Relaxed structures from a DFT study of C at the Σ3 (112)[1-10] symmetric tilt grain boundary in bcc Ta

They can include metastable forms and reference structures, such as a clean host or a free molecule. Learned potentials proposed many of the starting structures, and made any amorphous part.

A slab (Ta107, net moment 5.3 μB), relaxed in r2SCAN with the first 12 atoms held:
107
Lattice="9.3474 0 0 4.6737 8.5862 0 0 0 35.62" pbc="T T F"
Ta 3.502 0.194 18.485
Ta 8.176 0.194 18.485
Ta 3.502 3.056 18.485
Ta 8.176 3.056 18.485
Ta 3.502 5.918 18.485
Ta 8.176 5.918 18.485
Ta 1.165 1.617 19.835
Ta 5.839 1.617 19.835
Ta 5.839 4.479 19.835
Ta 10.513 4.479 19.835
Ta 5.839 7.341 19.835
Ta 10.513 7.341 19.835
Ta 1.17 0.149 6.498
Ta 5.844 0.149 6.498
Ta 5.844 3.011 6.498
Ta 10.518 3.011 6.498
Ta 5.844 5.873 6.498
Ta 10.518 5.873 6.498
Ta 3.507 1.324 7.645
Ta 8.181 1.324 7.645
Ta 3.508 4.186 7.645
Ta 8.181 4.187 7.645
Ta 8.181 7.048 7.645
Ta 12.855 7.048 7.645
Ta 5.844 2.191 9.023
Ta 10.518 2.191 9.023
Ta 5.844 5.053 9.022
Ta 10.518 5.053 9.022
Ta 5.844 7.915 9.023
Ta 10.518 7.915 9.023
Ta 3.506 0.296 10.377
Ta 8.18 0.296 10.377
Ta 3.506 3.158 10.376
Ta 8.179 3.158 10.377
Ta 3.506 6.021 10.376
Ta 8.18 6.021 10.377
Ta 1.168 1.265 11.706
Ta 5.841 1.265 11.706
Ta 5.841 4.127 11.706
Ta 10.515 4.127 11.706
Ta 5.841 6.989 11.707
Ta 10.515 6.989 11.706
Ta 3.504 2.215 13.063
Ta 8.178 2.215 13.064
Ta 3.504 5.077 13.063
Ta 8.178 5.077 13.063
Ta 8.178 7.939 13.064
Ta 12.851 7.939 13.063
Ta 1.166 0.297 14.421
Ta 5.839 0.297 14.421
Ta 5.839 3.159 14.42
Ta 10.514 3.16 14.42
Ta 5.839 6.022 14.42
Ta 10.513 6.022 14.42
Ta 3.502 1.266 15.768
Ta 8.176 1.266 15.769
Ta 3.502 4.129 15.767
Ta 8.176 4.128 15.768
Ta 8.176 6.989 15.769
Ta 12.849 6.991 15.769
Ta 5.838 2.214 17.081
Ta 10.513 2.214 17.081
Ta 5.839 5.076 17.082
Ta 10.512 5.076 17.082
Ta 5.84 7.938 17.082
Ta 10.512 7.938 17.083
Ta 3.501 0.753 21.237
Ta 8.175 0.755 21.237
Ta 3.501 3.615 21.227
Ta 8.175 3.615 21.229
Ta 8.175 6.477 21.245
Ta 12.848 6.481 21.231
Ta 5.835 2.665 22.548
Ta 10.514 2.665 22.548
Ta 5.837 5.535 22.542
Ta 10.51 5.536 22.541
Ta 5.845 8.396 22.561
Ta 10.503 8.395 22.562
Ta 3.501 1.699 23.905
Ta 8.174 1.696 23.909
Ta 3.5 4.561 23.86
Ta 8.174 4.571 23.898
Ta 8.173 7.447 23.94
Ta 12.847 7.421 23.906
Ta 5.836 3.588 25.229
Ta 10.514 3.589 25.23
Ta 5.85 6.461 25.234
Ta 10.499 6.462 25.235
Ta 1.186 0.722 25.275
Ta 5.816 0.721 25.276
Ta 8.175 2.614 26.572
Ta 3.502 2.652 26.584
Ta 3.502 5.473 26.576
Ta 8.176 5.463 26.562
Ta 12.85 8.362 26.561
Ta 8.176 8.319 26.805
Ta 1.164 1.712 27.929
Ta 5.839 1.712 27.93
Ta 5.869 4.584 27.94
Ta 10.483 4.585 27.939
Ta 5.763 7.405 27.931
Ta 10.589 7.404 27.933
Ta 3.503 3.619 28.986
Ta 8.171 6.3 29.034
Ta 8.174 0.647 29.084
Ta 8.178 3.448 29.113
Ta 3.503 6.343 29.132

A slab (CTa107, net moment 6.6 μB), relaxed in r2SCAN with the first 12 atoms held:
108
Lattice="9.3474 0 0 4.6737 8.5862 0 0 0 35.62" pbc="T T F"
Ta 3.502 0.194 18.485
Ta 8.176 0.194 18.485
Ta 3.503 3.056 18.485
Ta 8.176 3.056 18.485
Ta 3.503 5.918 18.485
Ta 8.176 5.918 18.485
Ta 1.166 1.617 19.835
Ta 5.839 1.617 19.835
Ta 5.839 4.479 19.835
Ta 10.513 4.479 19.835
Ta 5.839 7.341 19.835
Ta 10.513 7.341 19.835
Ta 1.17 0.15 6.498
Ta 5.843 0.15 6.498
Ta 5.844 3.012 6.498
Ta 10.518 3.012 6.498
Ta 5.845 5.874 6.498
Ta 10.518 5.874 6.498
Ta 3.507 1.325 7.645
Ta 8.181 1.325 7.645
Ta 3.508 4.187 7.645
Ta 8.181 4.187 7.645
Ta 8.181 7.049 7.645
Ta 12.855 7.049 7.645
Ta 5.844 2.192 9.022
Ta 10.518 2.192 9.022
Ta 5.844 5.054 9.022
Ta 10.518 5.054 9.022
Ta 5.844 7.916 9.022
Ta 10.518 7.916 9.023
Ta 3.506 0.297 10.376
Ta 8.179 0.297 10.376
Ta 3.506 3.159 10.376
Ta 8.18 3.159 10.377
Ta 3.506 6.021 10.377
Ta 8.18 6.021 10.377
Ta 1.168 1.266 11.706
Ta 5.841 1.266 11.706
Ta 5.841 4.128 11.706
Ta 10.515 4.128 11.706
Ta 5.841 6.99 11.707
Ta 10.515 6.99 11.707
Ta 3.504 2.216 13.063
Ta 8.178 2.216 13.064
Ta 3.504 5.078 13.063
Ta 8.178 5.077 13.063
Ta 8.178 7.94 13.063
Ta 12.851 7.94 13.063
Ta 1.166 0.298 14.421
Ta 5.839 0.298 14.421
Ta 5.839 3.161 14.42
Ta 10.514 3.161 14.42
Ta 5.84 6.022 14.421
Ta 10.513 6.022 14.42
Ta 3.502 1.268 15.768
Ta 8.176 1.267 15.768
Ta 3.502 4.13 15.767
Ta 8.176 4.129 15.768
Ta 8.176 6.992 15.768
Ta 12.85 6.992 15.769
Ta 5.84 2.215 17.08
Ta 10.512 2.216 17.08
Ta 5.839 5.078 17.082
Ta 10.513 5.078 17.082
Ta 5.839 7.939 17.083
Ta 10.512 7.939 17.083
Ta 3.501 0.751 21.23
Ta 8.174 0.754 21.241
Ta 3.5 3.621 21.218
Ta 8.175 3.612 21.228
Ta 8.174 6.481 21.245
Ta 12.848 6.479 21.248
Ta 5.844 2.668 22.543
Ta 10.502 2.669 22.544
Ta 5.846 5.537 22.545
Ta 10.5 5.537 22.545
Ta 5.845 8.39 22.563
Ta 10.502 8.39 22.565
Ta 3.499 1.684 23.853
Ta 8.172 1.687 23.922
Ta 3.499 4.553 23.865
Ta 8.172 4.558 23.905
Ta 8.173 7.43 23.941
Ta 12.846 7.428 23.927
Ta 5.864 3.596 25.224
Ta 10.483 3.595 25.224
Ta 5.862 6.464 25.25
Ta 1.199 0.731 25.278
Ta 5.798 0.731 25.279
Ta 10.484 6.463 25.252
Ta 3.5 2.754 26.389
Ta 8.173 2.571 26.593
Ta 8.174 5.428 26.603
Ta 3.499 5.533 26.561
Ta 12.846 8.354 26.591
Ta 8.174 8.425 26.957
Ta 10.496 4.564 27.949
Ta 5.767 7.377 27.937
Ta 10.579 7.375 27.939
Ta 1.301 1.681 27.991
Ta 5.697 1.681 27.99
Ta 5.851 4.564 27.951
C 3.499 1.544 28.308
Ta 3.5 3.513 29.013
Ta 8.172 0.589 29.136
Ta 8.175 3.346 29.107
Ta 8.168 6.147 29.094
Ta 3.501 6.395 29.13

A slab (CTa108, net moment 5.7 μB), relaxed in r2SCAN with the first 12 atoms held:
109
Lattice="9.3474 0 0 4.6737 8.5862 0 0 0 35.62" pbc="T T F"
Ta 3.502 0.194 18.485
Ta 8.176 0.194 18.485
Ta 3.503 3.056 18.485
Ta 8.176 3.056 18.485
Ta 3.503 5.918 18.485
Ta 8.176 5.918 18.485
Ta 1.166 1.617 19.835
Ta 5.839 1.617 19.835
Ta 5.839 4.479 19.835
Ta 10.513 4.479 19.835
Ta 5.839 7.341 19.835
Ta 10.513 7.341 19.835
Ta 1.17 0.149 6.499
Ta 5.844 0.149 6.498
Ta 5.845 3.011 6.499
Ta 10.518 3.012 6.499
Ta 5.844 5.873 6.498
Ta 10.518 5.874 6.498
Ta 3.508 1.325 7.645
Ta 8.181 1.325 7.645
Ta 3.508 4.187 7.645
Ta 8.181 4.187 7.645
Ta 8.181 7.049 7.645
Ta 12.855 7.049 7.645
Ta 5.845 2.192 9.023
Ta 10.518 2.192 9.023
Ta 5.845 5.054 9.023
Ta 10.518 5.053 9.023
Ta 5.844 7.916 9.023
Ta 10.518 7.916 9.023
Ta 3.506 0.297 10.377
Ta 8.18 0.297 10.377
Ta 3.506 3.159 10.377
Ta 8.18 3.159 10.377
Ta 3.506 6.021 10.377
Ta 8.179 6.021 10.377
Ta 1.168 1.266 11.707
Ta 5.841 1.266 11.707
Ta 5.842 4.128 11.707
Ta 10.515 4.128 11.707
Ta 5.841 6.99 11.707
Ta 10.515 6.99 11.706
Ta 3.504 2.216 13.064
Ta 8.178 2.215 13.064
Ta 3.504 5.078 13.064
Ta 8.178 5.078 13.064
Ta 8.178 7.939 13.064
Ta 12.852 7.94 13.063
Ta 1.166 0.298 14.421
Ta 5.84 0.298 14.421
Ta 5.839 3.16 14.421
Ta 10.514 3.16 14.421
Ta 5.84 6.022 14.421
Ta 10.513 6.022 14.42
Ta 3.503 1.267 15.769
Ta 8.176 1.267 15.769
Ta 3.502 4.13 15.768
Ta 8.176 4.129 15.769
Ta 8.176 6.991 15.768
Ta 12.849 6.991 15.769
Ta 5.839 2.214 17.082
Ta 10.512 2.215 17.082
Ta 5.839 5.077 17.082
Ta 10.513 5.076 17.082
Ta 5.839 7.939 17.082
Ta 10.513 7.939 17.082
Ta 3.496 0.756 21.24
Ta 8.175 0.756 21.233
Ta 3.497 3.615 21.234
Ta 8.181 3.617 21.236
Ta 8.178 6.479 21.235
Ta 12.846 6.476 21.233
Ta 5.834 2.671 22.539
Ta 5.842 5.532 22.546
Ta 10.507 8.398 22.538
Ta 10.512 2.665 22.558
Ta 10.519 5.532 22.558
Ta 5.834 8.387 22.55
Ta 3.491 1.711 23.914
Ta 8.172 1.695 23.897
Ta 3.492 4.558 23.925
Ta 8.199 4.57 23.902
Ta 8.184 7.436 23.908
Ta 12.841 7.416 23.892
Ta 1.15 0.717 25.221
Ta 5.804 0.741 25.223
Ta 5.842 3.599 25.189
Ta 5.852 6.472 25.232
Ta 10.527 3.592 25.302
Ta 10.534 6.462 25.251
Ta 8.143 2.629 26.555
Ta 3.514 5.508 26.602
Ta 8.27 5.499 26.598
Ta 12.829 8.336 26.598
Ta 8.161 8.376 26.627
Ta 3.477 2.669 26.685
Ta 5.965 4.696 27.794
Ta 0.93 1.568 27.934
Ta 5.831 1.778 27.944
Ta 5.863 7.436 27.981
Ta 10.475 7.471 27.987
Ta 10.668 4.483 28.167
C 2.439 2.701 28.817
Ta 3.467 0.793 29.105
Ta 8.024 3.428 29.096
Ta 12.782 6.389 29.135
Ta 7.941 0.549 29.201
Ta 8.35 6.217 29.159
Ta 4.092 3.669 29.398

A slab (CTa108, net moment 4.7 μB), relaxed in r2SCAN with the first 12 atoms held:
109
Lattice="9.3474 0 0 4.6737 8.5862 0 0 0 35.62" pbc="T T F"
Ta 3.502 0.194 18.485
Ta 8.176 0.194 18.485
Ta 3.503 3.056 18.485
Ta 8.176 3.056 18.485
Ta 3.503 5.918 18.485
Ta 8.176 5.918 18.485
Ta 1.166 1.617 19.835
Ta 5.839 1.617 19.835
Ta 5.839 4.479 19.835
Ta 10.513 4.479 19.835
Ta 5.839 7.341 19.835
Ta 10.513 7.341 19.835
Ta 1.17 0.149 6.499
Ta 5.844 0.149 6.499
Ta 5.844 3.011 6.498
Ta 10.518 3.011 6.498
Ta 5.844 5.873 6.499
Ta 10.518 5.873 6.499
Ta 3.507 1.324 7.645
Ta 8.181 1.324 7.645
Ta 3.507 4.186 7.645
Ta 8.181 4.186 7.645
Ta 8.181 7.048 7.645
Ta 12.855 7.048 7.645
Ta 5.844 2.191 9.023
Ta 10.518 2.191 9.023
Ta 5.844 5.053 9.023
Ta 10.518 5.053 9.023
Ta 5.844 7.915 9.023
Ta 10.518 7.915 9.023
Ta 3.506 0.296 10.377
Ta 8.179 0.296 10.377
Ta 3.506 3.158 10.377
Ta 8.179 3.158 10.377
Ta 3.506 6.021 10.377
Ta 8.179 6.02 10.377
Ta 1.167 1.266 11.707
Ta 5.841 1.266 11.707
Ta 5.841 4.128 11.706
Ta 10.515 4.128 11.706
Ta 5.841 6.99 11.707
Ta 10.515 6.99 11.707
Ta 3.504 2.215 13.064
Ta 8.178 2.215 13.064
Ta 3.504 5.077 13.064
Ta 8.178 5.077 13.064
Ta 8.178 7.939 13.064
Ta 12.851 7.939 13.064
Ta 1.165 0.298 14.421
Ta 5.839 0.297 14.421
Ta 5.839 3.159 14.421
Ta 10.513 3.16 14.421
Ta 5.839 6.022 14.421
Ta 10.513 6.022 14.421
Ta 3.502 1.267 15.769
Ta 8.175 1.267 15.769
Ta 3.502 4.129 15.768
Ta 8.176 4.129 15.768
Ta 8.175 6.991 15.769
Ta 12.85 6.991 15.769
Ta 5.839 2.213 17.081
Ta 10.513 2.215 17.082
Ta 5.839 5.076 17.081
Ta 10.513 5.076 17.082
Ta 5.839 7.938 17.082
Ta 10.512 7.938 17.082
Ta 3.501 0.749 21.235
Ta 8.175 0.75 21.235
Ta 3.5 3.61 21.233
Ta 8.176 3.611 21.233
Ta 8.175 6.475 21.235
Ta 12.847 6.475 21.235
Ta 5.836 5.526 22.534
Ta 10.51 5.531 22.54
Ta 5.837 2.66 22.556
Ta 10.511 2.667 22.557
Ta 5.837 8.394 22.552
Ta 10.51 8.391 22.553
Ta 3.5 1.698 23.92
Ta 8.172 1.698 23.921
Ta 3.496 4.567 23.896
Ta 8.176 4.567 23.897
Ta 8.175 7.435 23.911
Ta 12.844 7.434 23.911
Ta 1.163 0.728 25.247
Ta 5.837 3.591 25.231
Ta 5.835 6.449 25.214
Ta 10.509 6.463 25.23
Ta 5.836 0.733 25.284
Ta 10.509 3.598 25.265
Ta 3.524 2.639 26.574
Ta 8.15 2.637 26.575
Ta 3.514 5.491 26.579
Ta 8.158 5.49 26.578
Ta 8.171 8.354 26.633
Ta 12.85 8.354 26.632
Ta 1.163 1.878 27.933
Ta 10.509 7.479 27.935
Ta 5.836 4.572 27.952
Ta 10.509 4.694 27.999
Ta 5.835 7.419 27.965
Ta 5.836 1.736 28.058
Ta 3.578 3.406 29.088
Ta 8.09 3.407 29.089
Ta 3.422 6.287 29.096
Ta 8.246 6.286 29.095
Ta 3.269 0.519 29.295
Ta 8.405 0.519 29.294
C 1.163 0.367 29.438

A slab (CTa108, net moment 4.9 μB), relaxed in r2SCAN with the first 12 atoms held:
109
Lattice="9.3474 0 0 4.6737 8.5862 0 0 0 35.62" pbc="T T F"
Ta 3.502 0.194 18.485
Ta 8.176 0.194 18.485
Ta 3.503 3.056 18.485
Ta 8.176 3.056 18.485
Ta 3.503 5.918 18.485
Ta 8.176 5.918 18.485
Ta 1.166 1.617 19.835
Ta 5.839 1.617 19.835
Ta 5.839 4.479 19.835
Ta 10.513 4.479 19.835
Ta 5.839 7.341 19.835
Ta 10.513 7.341 19.835
C 3.506 2.801 6.18
Ta 5.615 2.945 6.329
Ta 10.746 2.945 6.331
Ta 1.09 0.12 6.523
Ta 5.919 0.119 6.525
Ta 5.922 5.834 6.532
Ta 10.433 5.833 6.53
Ta 8.18 4.171 7.559
Ta 12.854 7.129 7.616
Ta 3.506 1.266 7.651
Ta 8.18 1.328 7.674
Ta 3.508 4.311 7.681
Ta 8.181 7.007 7.661
Ta 5.842 2.196 8.986
Ta 10.52 2.196 8.987
Ta 5.868 5.065 9.045
Ta 10.493 5.063 9.045
Ta 5.858 7.919 9.043
Ta 10.502 7.919 9.044
Ta 8.18 3.158 10.334
Ta 3.505 0.289 10.405
Ta 8.179 0.301 10.39
Ta 3.506 3.153 10.37
Ta 3.506 6.024 10.353
Ta 8.18 6.017 10.386
Ta 1.167 1.27 11.703
Ta 5.843 1.271 11.702
Ta 5.845 4.12 11.692
Ta 10.513 4.121 11.692
Ta 5.838 6.99 11.72
Ta 10.52 6.99 11.719
Ta 3.505 2.216 13.06
Ta 8.178 2.212 13.057
Ta 3.505 5.075 13.052
Ta 8.179 5.066 13.052
Ta 8.178 7.936 13.08
Ta 12.852 7.938 13.076
Ta 1.165 0.298 14.42
Ta 5.841 0.298 14.42
Ta 5.842 3.158 14.417
Ta 10.513 3.159 14.416
Ta 5.84 6.02 14.422
Ta 10.514 6.02 14.421
Ta 3.502 1.266 15.77
Ta 8.176 1.265 15.77
Ta 3.503 4.128 15.761
Ta 8.176 4.127 15.761
Ta 8.176 6.99 15.774
Ta 12.85 6.986 15.772
Ta 5.84 2.213 17.083
Ta 10.512 2.213 17.083
Ta 5.839 5.074 17.08
Ta 10.513 5.074 17.08
Ta 5.839 7.937 17.084
Ta 10.513 7.937 17.084
Ta 8.175 0.75 21.233
Ta 3.501 0.75 21.233
Ta 3.501 3.612 21.233
Ta 8.175 3.611 21.233
Ta 8.175 6.474 21.233
Ta 12.848 6.474 21.233
Ta 5.837 2.669 22.549
Ta 10.511 2.669 22.549
Ta 5.837 5.531 22.548
Ta 10.511 5.531 22.548
Ta 5.837 8.393 22.549
Ta 10.511 8.393 22.549
Ta 3.499 1.705 23.908
Ta 8.173 1.705 23.908
Ta 3.499 4.567 23.908
Ta 8.173 4.567 23.908
Ta 8.173 7.429 23.908
Ta 12.847 7.429 23.908
Ta 1.163 0.732 25.241
Ta 5.837 0.732 25.241
Ta 5.837 3.594 25.241
Ta 10.51 3.594 25.241
Ta 5.837 6.456 25.241
Ta 10.511 6.456 25.241
Ta 3.502 2.625 26.601
Ta 8.175 2.625 26.601
Ta 3.501 5.487 26.601
Ta 8.175 5.487 26.601
Ta 8.175 8.349 26.601
Ta 12.849 8.35 26.601
Ta 1.165 1.747 27.966
Ta 5.838 1.747 27.966
Ta 5.838 4.61 27.966
Ta 10.512 4.609 27.966
Ta 5.838 7.472 27.966
Ta 10.512 7.472 27.966
Ta 3.502 0.593 29.123
Ta 8.175 0.593 29.123
Ta 3.502 3.455 29.123
Ta 8.176 3.455 29.123
Ta 3.502 6.317 29.123
Ta 8.175 6.317 29.123

A slab (CTa108, net moment 7.3 μB), relaxed in r2SCAN with the first 12 atoms held:
109
Lattice="9.3474 0 0 4.6737 8.5862 0 0 0 35.62" pbc="T T F"
Ta 3.502 0.194 18.485
Ta 8.176 0.194 18.485
Ta 3.503 3.056 18.485
Ta 8.176 3.056 18.485
Ta 3.503 5.918 18.485
Ta 8.176 5.918 18.485
Ta 1.166 1.617 19.835
Ta 5.839 1.617 19.835
Ta 5.839 4.479 19.835
Ta 10.513 4.479 19.835
Ta 5.839 7.341 19.835
Ta 10.513 7.341 19.835
Ta 5.85 2.474 6.12
Ta 1.171 0.185 6.442
Ta 10.524 2.933 6.448
Ta 10.51 8.429 6.401
Ta 10.519 5.688 6.496
Ta 5.845 5.973 6.601
C 5.845 3.995 7.413
Ta 3.533 1.245 7.568
Ta 8.155 1.242 7.568
Ta 3.592 4.11 7.631
Ta 8.098 4.106 7.63
Ta 8.189 6.986 7.66
Ta 12.847 6.989 7.661
Ta 5.844 2.22 8.893
Ta 10.518 2.186 8.998
Ta 10.518 4.998 9.039
Ta 10.517 7.862 9.018
Ta 5.844 7.968 9.02
Ta 5.845 5.164 9.22
Ta 8.15 0.303 10.35
Ta 3.522 3.152 10.346
Ta 8.165 3.153 10.346
Ta 3.535 0.303 10.351
Ta 3.471 6.024 10.401
Ta 8.216 6.025 10.402
Ta 1.169 1.261 11.659
Ta 5.843 1.262 11.693
Ta 10.517 4.108 11.697
Ta 5.842 6.99 11.727
Ta 10.517 6.985 11.714
Ta 5.843 4.106 11.769
Ta 3.507 2.213 13.048
Ta 8.177 2.213 13.046
Ta 3.498 5.078 13.077
Ta 8.186 5.078 13.077
Ta 8.187 7.945 13.062
Ta 12.844 7.945 13.062
Ta 1.166 0.299 14.399
Ta 5.84 0.299 14.416
Ta 5.84 3.159 14.427
Ta 10.514 3.154 14.411
Ta 5.84 6.027 14.431
Ta 10.514 6.017 14.43
Ta 3.5 1.263 15.762
Ta 8.177 1.263 15.762
Ta 3.497 4.124 15.77
Ta 8.181 4.125 15.77
Ta 8.178 6.989 15.776
Ta 12.847 6.989 15.776
Ta 5.839 2.212 17.081
Ta 10.513 2.212 17.078
Ta 5.839 5.074 17.081
Ta 10.513 5.073 17.088
Ta 5.838 7.938 17.08
Ta 10.513 7.938 17.083
Ta 3.501 0.75 21.234
Ta 8.175 0.75 21.233
Ta 3.501 3.612 21.233
Ta 8.174 3.612 21.233
Ta 8.175 6.474 21.233
Ta 12.848 6.474 21.233
Ta 5.837 2.67 22.548
Ta 10.51 2.67 22.548
Ta 5.837 5.531 22.548
Ta 10.51 5.532 22.548
Ta 5.837 8.393 22.549
Ta 10.51 8.394 22.548
Ta 3.499 1.705 23.908
Ta 8.173 1.705 23.908
Ta 3.499 4.567 23.908
Ta 8.173 4.567 23.908
Ta 8.173 7.429 23.908
Ta 12.846 7.429 23.908
Ta 1.163 0.732 25.241
Ta 5.836 0.732 25.241
Ta 5.836 3.594 25.241
Ta 10.51 3.594 25.241
Ta 5.837 6.456 25.241
Ta 10.51 6.456 25.241
Ta 3.501 2.625 26.601
Ta 8.175 2.626 26.601
Ta 3.501 5.487 26.601
Ta 8.175 5.487 26.601
Ta 8.175 8.35 26.601
Ta 12.848 8.35 26.601
Ta 1.164 1.748 27.966
Ta 5.838 1.748 27.966
Ta 5.838 4.609 27.965
Ta 10.511 4.61 27.966
Ta 5.838 7.472 27.966
Ta 10.511 7.472 27.966
Ta 3.501 0.593 29.123
Ta 8.175 0.593 29.123
Ta 3.501 3.455 29.123
Ta 8.175 3.455 29.123
Ta 3.501 6.317 29.123
Ta 8.175 6.317 29.123

A slab (CTa108, net moment 7.1 μB), relaxed in r2SCAN with the first 12 atoms held:
109
Lattice="9.3474 0 0 4.6737 8.5862 0 0 0 35.62" pbc="T T F"
Ta 3.502 0.194 18.485
Ta 8.176 0.194 18.485
Ta 3.503 3.056 18.485
Ta 8.176 3.056 18.485
Ta 3.503 5.918 18.485
Ta 8.176 5.918 18.485
Ta 1.166 1.617 19.835
Ta 5.839 1.617 19.835
Ta 5.839 4.479 19.835
Ta 10.513 4.479 19.835
Ta 5.839 7.341 19.835
Ta 10.513 7.341 19.835
Ta 5.784 0.136 6.429
Ta 6.073 2.975 6.445
Ta 6.013 5.964 6.416
Ta 1.263 0.16 6.459
Ta 10.598 5.951 6.454
Ta 10.531 3.013 6.561
Ta 3.771 4.402 7.28
Ta 8.166 1.324 7.548
Ta 12.914 7.123 7.577
Ta 3.508 1.391 7.719
Ta 8.232 4.189 7.67
Ta 8.243 7.059 7.652
C 2.428 3.22 8.3
Ta 5.867 2.212 9.015
Ta 10.601 5.012 8.966
Ta 5.902 5.086 8.984
Ta 5.872 7.888 9.015
Ta 10.537 7.94 8.988
Ta 10.293 2.032 9.18
Ta 3.465 3.192 10.235
Ta 3.544 6.033 10.326
Ta 3.502 0.297 10.393
Ta 8.164 0.283 10.374
Ta 8.129 3.182 10.434
Ta 8.206 6.029 10.381
Ta 5.831 1.271 11.697
Ta 5.835 4.142 11.703
Ta 10.515 4.117 11.706
Ta 5.843 6.978 11.706
Ta 10.542 6.99 11.669
Ta 1.158 1.236 11.794
Ta 3.508 5.062 13.038
Ta 3.511 2.215 13.057
Ta 8.156 2.206 13.089
Ta 8.184 5.076 13.066
Ta 8.193 7.938 13.056
Ta 12.847 7.917 13.076
Ta 1.164 0.29 14.438
Ta 5.837 0.299 14.421
Ta 5.833 3.158 14.42
Ta 10.516 3.159 14.422
Ta 5.838 6.013 14.413
Ta 10.525 6.022 14.4
Ta 3.506 1.264 15.77
Ta 8.169 1.266 15.775
Ta 3.503 4.123 15.76
Ta 8.175 4.13 15.771
Ta 8.183 6.986 15.761
Ta 12.849 6.986 15.772
Ta 5.835 2.211 17.087
Ta 10.513 2.209 17.084
Ta 5.838 5.072 17.08
Ta 10.516 5.072 17.076
Ta 5.841 7.932 17.083
Ta 10.512 7.936 17.083
Ta 8.175 0.75 21.234
Ta 3.502 0.751 21.234
Ta 3.501 3.612 21.233
Ta 8.175 3.612 21.232
Ta 8.175 6.474 21.233
Ta 12.848 6.474 21.234
Ta 5.837 2.67 22.548
Ta 10.511 2.669 22.548
Ta 5.837 5.532 22.548
Ta 10.51 5.532 22.548
Ta 5.837 8.394 22.548
Ta 10.511 8.394 22.549
Ta 3.5 1.705 23.908
Ta 8.173 1.705 23.908
Ta 3.499 4.567 23.908
Ta 8.173 4.567 23.908
Ta 8.173 7.429 23.908
Ta 12.847 7.429 23.908
Ta 1.163 0.732 25.241
Ta 5.837 0.733 25.241
Ta 5.837 3.595 25.241
Ta 10.511 3.594 25.241
Ta 5.837 6.457 25.241
Ta 10.511 6.456 25.241
Ta 3.502 2.626 26.601
Ta 8.175 2.626 26.601
Ta 3.501 5.488 26.601
Ta 8.175 5.488 26.601
Ta 8.175 8.35 26.601
Ta 12.849 8.35 26.601
Ta 1.164 1.748 27.966
Ta 5.838 1.748 27.966
Ta 5.838 4.61 27.966
Ta 10.512 4.61 27.966
Ta 5.838 7.472 27.966
Ta 10.512 7.472 27.966
Ta 3.502 0.594 29.123
Ta 8.176 0.593 29.123
Ta 3.501 3.455 29.123
Ta 8.176 3.455 29.123
Ta 3.502 6.317 29.123
Ta 8.175 6.317 29.123

A slab (Ta108, net moment 8.4 μB), relaxed in r2SCAN with the first 12 atoms held:
108
Lattice="9.3474 0 0 4.6737 8.5862 0 0 0 35.62" pbc="T T F"
Ta 3.502 0.194 18.485
Ta 8.176 0.194 18.485
Ta 3.503 3.056 18.485
Ta 8.176 3.056 18.485
Ta 3.503 5.918 18.485
Ta 8.176 5.918 18.485
Ta 1.166 1.617 19.835
Ta 5.839 1.617 19.835
Ta 5.839 4.479 19.835
Ta 10.513 4.479 19.835
Ta 5.839 7.341 19.835
Ta 10.513 7.341 19.835
Ta 1.167 0.154 6.5
Ta 5.84 0.15 6.499
Ta 5.849 3.014 6.499
Ta 10.524 3.013 6.497
Ta 5.848 5.876 6.5
Ta 10.521 5.874 6.499
Ta 3.509 1.326 7.646
Ta 8.182 1.327 7.645
Ta 3.511 4.188 7.646
Ta 8.185 4.188 7.645
Ta 8.183 7.05 7.646
Ta 12.856 7.051 7.645
Ta 5.846 2.191 9.023
Ta 10.521 2.192 9.023
Ta 5.847 5.053 9.023
Ta 10.52 5.054 9.023
Ta 5.844 7.916 9.022
Ta 10.519 7.916 9.023
Ta 3.506 0.297 10.377
Ta 8.18 0.297 10.377
Ta 3.508 3.159 10.377
Ta 8.182 3.159 10.377
Ta 3.508 6.021 10.377
Ta 8.181 6.021 10.377
Ta 1.169 1.267 11.707
Ta 5.843 1.266 11.706
Ta 5.843 4.128 11.707
Ta 10.517 4.128 11.706
Ta 5.842 6.991 11.707
Ta 10.516 6.99 11.707
Ta 3.505 2.216 13.064
Ta 8.179 2.215 13.064
Ta 3.506 5.078 13.064
Ta 8.179 5.077 13.064
Ta 8.178 7.939 13.064
Ta 12.852 7.939 13.064
Ta 1.166 0.298 14.421
Ta 5.84 0.298 14.421
Ta 5.841 3.16 14.421
Ta 10.514 3.16 14.421
Ta 5.84 6.022 14.421
Ta 10.514 6.022 14.421
Ta 3.502 1.266 15.769
Ta 8.176 1.266 15.769
Ta 3.503 4.129 15.769
Ta 8.176 4.128 15.768
Ta 8.176 6.991 15.769
Ta 12.85 6.99 15.769
Ta 5.839 2.214 17.082
Ta 10.513 2.214 17.082
Ta 5.839 5.076 17.082
Ta 10.513 5.076 17.082
Ta 5.839 7.938 17.082
Ta 10.513 7.938 17.082
Ta 3.501 0.75 21.233
Ta 8.175 0.75 21.233
Ta 3.501 3.612 21.233
Ta 8.175 3.612 21.233
Ta 8.175 6.474 21.233
Ta 12.848 6.474 21.233
Ta 5.837 2.669 22.549
Ta 10.511 2.669 22.549
Ta 5.837 5.531 22.549
Ta 10.511 5.531 22.549
Ta 5.837 8.393 22.549
Ta 10.511 8.393 22.549
Ta 3.499 1.704 23.908
Ta 8.173 1.704 23.908
Ta 3.499 4.566 23.908
Ta 8.173 4.566 23.908
Ta 8.173 7.428 23.908
Ta 12.847 7.428 23.908
Ta 1.163 0.731 25.241
Ta 5.837 0.731 25.241
Ta 5.837 3.594 25.241
Ta 10.51 3.594 25.241
Ta 5.837 6.456 25.241
Ta 10.511 6.456 25.241
Ta 3.501 2.625 26.601
Ta 8.175 2.625 26.601
Ta 3.501 5.487 26.601
Ta 8.175 5.487 26.601
Ta 8.175 8.349 26.601
Ta 12.849 8.349 26.601
Ta 1.164 1.747 27.966
Ta 5.838 1.747 27.966
Ta 5.838 4.609 27.966
Ta 10.512 4.609 27.966
Ta 5.838 7.471 27.966
Ta 10.512 7.471 27.966
Ta 3.502 0.592 29.123
Ta 8.175 0.592 29.123
Ta 3.502 3.454 29.123
Ta 8.175 3.454 29.123
Ta 3.502 6.316 29.123
Ta 8.175 6.316 29.123
